Ru5TaY2B2 (space group P4/mbm) by r2SCAN meta-GGA → mass per unit volume 10.20 g/cm³, energy above the convex hull of competing phases -28 meV atom⁻¹, E_coh 6.55 eV atom⁻¹, electronic density of states at the Fermi level N(E_F) 0.56 per eV per atom
YMoO3 (space group Pnma), (121) surface by r2SCAN meta-GGA → r2SCAN-calculated oxygen adsorption energy ΔE_O -2.19 eV
W, single rhodium impurity atom by r2SCAN meta-GGA → W-site substitutional solution enthalpy of Rh 1.08 eV, heat of solution of rhodium on the tungsten sublattice at the solubility limit 1.48 eV, misfit volume of substitutional rhodium on the tungsten sublattice -1.5 Å3
(101)-oriented Nb4TiC4 surface (space group C2/m) by r2SCAN meta-GGA → r²SCAN adsorption energy E_ads of molecularly adsorbed NH3 -0.96 eV
(0001)-oriented Sn3NiHf5 surface (space group P63/mcm), nonmagnetic calculation by r2SCAN meta-GGA → electron work function 3.50 eV
Sc3Hf2Sb3 (space group P63/mcm) by r2SCAN meta-GGA → mass per unit volume 7.93 g/cm³, energy above the convex hull of competing phases 42 meV atom⁻¹, E_coh 4.87 eV atom⁻¹, electronic density of states at the Fermi level N(E_F) 0.49 per eV per atom
Mn6LiGe6 (space group P6/mmm), elements: metals by r2SCAN meta-GGA → formation energy of the most stable exchange antisite pair 0.91 eV
InCa2PN4 (space group Pmn21) by DFT-LDA → average volume per atom 13.7 Å³/atom
NaRe2O6 (space group Fm-3m) by r2SCAN meta-GGA → average volume per atom 12.1 Å³/atom
CeMoN2 (space group Pnma) by r2SCAN meta-GGA → net magnetic moment μ 0.00 μB/atom
ScAl3N4 (space group Amm2) by r2SCAN+rVV10 → bulk modulus B_0 190 GPa
K2GeTe5 (space group I4/mcm) by r2SCAN+rVV10 → E_form -0.58 eV atom⁻¹
(210)-oriented ZnMg3N surface (space group Pm-3m) by r2SCAN meta-GGA → surface energy γ 1.14 J/m^2
CaCTeO5 (space group Pbca) by r2SCAN meta-GGA → mass per unit volume 4.20 g/cm³, energy above the convex hull of competing phases -16 meV atom⁻¹, E_coh 5.20 eV atom⁻¹; vs lab value: density = 4.171 g/cm³ (mroseite, X-ray density)
(121)-oriented olivine-type Al2MgS4 surface by r2SCAN meta-GGA → surface energy γ 0.62 J/m^2
Ga2Nb5Sb (space group I4/mcm) by r2SCAN meta-GGA → mass per unit volume 8.53 g/cm³, energy above the convex hull of competing phases -13 meV atom⁻¹, E_coh 5.48 eV atom⁻¹, electronic density of states at the Fermi level N(E_F) 0.21 per eV per atom
TaHfN (space group P4/nmm), nonmagnetic calculation by r2SCAN meta-GGA → mass per unit volume 14.69 g/cm³, E_coh 7.60 eV atom⁻¹, electronic density of states at the Fermi level N(E_F) 0.444 per eV per atom
CaB2C2 (space group I4/mcm) by r2SCAN meta-GGA (remark: no self-trapped carrier was found) → self-trapping energy for holes 0.00 eV
Sc3SbSe2 (space group C2/c) by r2SCAN meta-GGA → mass per unit volume 5.20 g/cm³, energy above the convex hull of competing phases 43 meV atom⁻¹, E_coh 4.84 eV atom⁻¹, electronic density of states at the Fermi level N(E_F) 0.52 per eV per atom
Nb3Se4 (space group P63/m) by r2SCAN+rVV10 → elongation ratio of the Wulff shape 1.25, ECS flatness 1, surface area fraction of the dominant form on the equilibrium crystal shape 55 %, area-weighted mean surface energy from the Wulff construction 0.865 J/m^2, formation energy of a 5-nanometer particle -0.880 eV atom⁻¹, sphericity of the equilibrium crystal shape 0.93
ZrNiO3 (space group R-3) by r2SCAN+U → mass per unit volume 5.75 g/cm³, energy above the convex hull of competing phases 123 meV atom⁻¹
AgBrF5 (space group P-1) by r2SCAN+D4 → elastic shear modulus 10 GPa, Young modulus 25 GPa
InBi3S6 (space group P21/m) by HSE06 hybrid DFT → calculated band gap E_g 2.08 eV
(110)-oriented AlInCu2Se4 surface (space group I-4) by r2SCAN meta-GGA → surface energy γ 0.88 J/m^2
Cu4ScRh3S8O32 (space group C2/m) by HSE06 hybrid DFT → net magnetic moment μ 0.00 μB/atom
Ag3BaTe3 (space group P63/m) by r2SCAN meta-GGA → calculated band gap E_g 0.00 eV
BiAgK2Cl6 (space group Fm-3m) by r2SCAN+rVV10 → calculated band gap E_g 2.09 eV
Li2CdSiSe4 (space group I-42m) by G₀W₀@r2SCAN → calculated E_g^QP (G₀W₀) 3.56 eV
GaCo4Fe3 (space group P4/mmm), neutral Co vacancy, Co-rich by r2SCAN meta-GGA → energy of formation 1.80 eV
scheelite VScO4, interstitial Ni atom by the study of a defect in HSE06 (with r2SCAN's lattice and size correction) → depth of the defect donor level from the conduction band edge (HSE06 hybrid functional) 1.51 eV, deepest defect energy level above the VBM or below the CBM, whichever is closer (DFT-HSE06) 1.71 eV
In2MoO6 (space group P321) by r2SCAN+rVV10 → average volume per atom 12.1 Å³/atom
(211)-oriented NiCs2O2 surface (space group I4/mmm) by r2SCAN+U+rVV10 → surface energy γ 0.32 J/m^2